Relaxed structures from a DFT study of interstitial H in amorphous In-Ga-Zn oxide (In:Ga:Zn = 4:1:1)

They can include metastable forms and reference structures, such as a clean host or a free molecule. Learned potentials proposed many of the starting structures, and made any amorphous part.

A periodic cell (Ga12HIn48O102Zn12, charge +1), relaxed in HSE06:
175
Lattice="13.1748 0 0 0 13.1748 0 0 0 13.1748" pbc="T T T"
In 1.155 4.084 0.04
O 1.959 10.694 0.094
In 8.889 4.814 0.207
O 10.213 3.105 0.48
Ga 11.388 10.063 0.524
In 4.546 4.732 0.633
Ga 1.359 6.906 0.554
O 12.709 8.707 0.611
O 1.86 2.146 0.762
O 9.642 9.825 0.775
In 5.721 12.444 0.778
Zn 9.672 1.189 0.91
O 2.498 5.38 0.991
O 9.937 6.644 1.031
Zn 0.679 11.923 1.113
Ga 6.698 2.265 1.22
O 3.986 8.57 1.275
Ga 3.083 10.145 1.522
O 7.493 8.223 1.627
O 12.277 10.898 1.918
O 7.492 11.925 1.864
O 5.505 3.479 1.988
O 4.438 11.301 1.999
In 11.481 2.849 2.072
O 8.31 1.96 2.246
O 8.147 4.966 2.229
O 1.419 7.644 2.191
O 5.712 0.833 2.31
O 11.139 0.851 2.265
O 4.827 6.126 2.28
Ga 0.246 9.13 2.394
In 8.486 10.233 2.486
O 0.048 3.692 2.617
In 5.601 8.137 2.562
O 1.658 10.383 2.712
In 1.327 1.97 2.802
In 8.84 6.89 2.802
O 0.754 13.134 2.76
In 2.925 6.616 3.149
In 8.024 0.201 3.288
In 6.275 4.893 3.302
In 11.658 12.344 3.326
Zn 8.91 3.579 3.436
O 3.189 2.462 3.483
O 6.48 9.768 3.61
Ga 4.59 1.29 3.686
O 9.615 11.922 3.703
O 9.308 8.744 3.758
O 12.657 8.559 3.956
In 5.323 11.433 3.98
O 10.715 3.219 4.08
O 6.809 6.911 4.12
O 4.1 7.95 4.346
In 1.692 11.967 4.254
O 3.779 12.83 4.327
O 9.901 6.028 4.394
O 1.929 5.522 4.565
In 12.567 4.111 4.749
O 7.634 4.104 4.791
O 6.778 12.662 4.758
O 0.84 2.575 4.919
O 4.789 4.768 4.939
In 11.176 7.462 4.985
O 12.745 11.504 4.977
In 2.915 3.73 5.077
In 7.613 8.698 5.078
O 5.339 2.001 5.193
O 8.759 1.048 5.426
O 2.175 10.337 5.522
Zn 9.101 12.132 5.611
In 5.256 6.624 5.742
In 0.275 9.481 5.677
O 1.738 0.109 5.935
Zn 6.117 3.692 5.944
Zn 8.623 5.598 5.883
O 12.433 5.822 5.89
O 8.133 10.471 6.045
In 9.998 2.488 6.223
In 3.726 9.138 6.162
O 4.836 11.01 6.15
In 6.757 0.93 6.322
Ga 0.61 1.475 6.38
O 11.453 8.891 6.432
O 8.776 7.658 6.555
O 5.938 8.542 6.553
In 3.575 12.661 6.648
O 12.129 0.69 6.677
O 11.92 3.205 6.71
In 1.527 6.094 6.667
O 2.197 4.116 6.935
O 6.737 5.71 7.026
O 3.621 7.047 7.021
O 0.835 7.966 7.007
In 12.267 11.9 7.122
O 9.4 4.291 7.241
O 10.237 11.647 7.17
In 9.61 9.55 7.33
In 6.521 10.751 7.433
O 6.557 2.777 7.612
O 5.017 0.565 7.665
O 0.275 10.397 7.84
O 7.447 12.714 7.791
In 11.685 4.916 7.872
In 7.242 7.608 8.063
O 9.826 1.356 8.201
O 0.906 1.714 8.253
O 3.3 9.328 8.312
In 12.403 8.284 8.387
O 2.573 12.148 8.402
Zn 4.809 2.381 8.505
In 7.617 4.362 8.534
O 0.577 5.536 8.613
O 7.803 9.566 8.63
Zn 9.236 12.502 8.611
In 11.894 1.618 8.668
Ga 1.927 10.439 8.729
O 11.107 6.605 8.809
Ga 3.936 7.663 8.802
In 1.429 3.643 8.925
O 10.772 9.398 9.012
Ga 6.153 -0.001 9.223
O 5.687 11.394 9.329
O 3.359 3.158 9.38
O 8.086 6.26 9.441
O 12.139 3.494 9.545
O 5.661 7.765 9.542
O 12.447 12.919 9.544
In 1.332 13.149 9.65
Ga 9.103 1.769 9.839
O 3.116 6.455 9.834
O 5.919 4.474 10.087
O 7.741 0.604 10.247
O 5.294 1.363 10.242
O 8.364 3.345 10.245
O 0.222 8.25 10.225
In 9.857 6.504 10.441
O 9.622 11.85 10.434
In 1.155 6.47 10.55
O 1.62 10.92 10.522
In 3.85 4.67 10.712
In 6.247 9.957 10.726
O 10.648 1.495 10.831
In 9.962 9.816 10.785
In 6.447 6.321 10.931
O 1.859 1.224 11.153
O 1.701 4.537 11.177
In 6.53 2.703 11.352
O 8.035 9.17 11.38
Zn 3.732 1.542 11.501
In 11.296 3.337 11.528
O 4.396 9.535 11.521
In 11.396 12.687 11.474
Zn 3.231 11.047 11.727
H 4.935 12.626 11.719
O 10.503 5.154 11.847
O 10.477 7.98 11.766
In 0.601 9.541 11.845
O 11.785 10.568 11.944
In 8.141 12.629 11.974
O 4.404 3.256 12.246
O 4.76 6.168 12.234
O 8.002 6.345 12.207
O 6.5 11.498 12.202
O 4.124 12.774 12.235
O 1.945 7.813 12.257
Zn 3.941 7.971 12.513
Ga 0.82 1.297 12.668
O 12.817 2.741 12.732
O 13.082 12.936 12.78
O 6.777 0.988 12.992
O 0 5.896 13.018
O 9.879 12.894 12.965
O 7.221 3.593 13.069
Zn 11.492 6.792 13.08
In 8.662 8.127 13.08
